Calculated properties

[r²SCAN] Ti2W5 [R-3m]: density ρ = 15.17 g cm⁻³, ⟨dNN⟩ = 2.683 Å, lattice parameter a = 4.479 Å, cell parameter along the c axis = 19.18 Å, avg. NN distance at the Ti site (8 neighbors) = 2.763 Å
[r²SCAN] ZrBiSe [C2/m]: max. Γ phonon freq. (computed cell) = 220.0 cm-1
[GGA-PBEsol] NaGaPH [P3m1]: CBM effective mass = 0.30 mₑ
[GGA-PBEsol] polar orthorhombic HfO2 [Pca21], at 5 GPa: calculated energy gap = 4.39 eV [measured: HfO2 (phase not stated): band gap = 6.0 eV (gate dielectric)]
[r²SCAN-L] BaPd2P2 [P4/mmm]: average DOS within approximately ±0.2 eV of the Fermi level = 0.271 states/eV per atom
[PET-OMAD-S (machine-learned potential)] MgBeGe2As4 [I-4]: G_Hill = 30.66 GPa, VRH Young's modulus = 78.86 GPa, c11 = 88.23 GPa, c12 = 47.66 GPa, c13 = 47.61 GPa, c33 = 90.79 GPa
[r²SCAN+SOC] Ti3PtN [Pmmm]: atomic volume = 13.5 Å^3/atom
[r²SCAN] RbGaH4 [F-43m]: lattice parameter a = 7.550 Å, density ρ = 2.458 g cm⁻³, ⟨dNN⟩ = 1.841 Å, min. Rb–1NN distance = 3.140 Å, distance from Rb to its farthest first-shell neighbor = 3.140 Å